* VTi3O8 (C222): AM05 (remark: doubtful: it includes the strain energy of another functional's geometry) alloy formation enthalpy from the I41/amd parent compounds TiO2 and VO2 25.83 meV per atom